SCAN+rVV10 predicts that tetragonal YTa2Si2C (P4/mmm, #123) (in the unit cell of YMo2Si2C) has a density of states within about 0.2 eV of the Fermi energy of 0.360 states/eV per atom.